{"formula": "Al at the Σ13 (510)[001] symmetric tilt grain boundary in fcc Cu", "case": "one solute atom per 0.98 nm²", "xc": "r²SCAN", "remark": "this method missed its lab check", "min E_seg vs. substitutional solute in bulk Cu (E_seg < 0: segregation favored) [eV]": -0.18}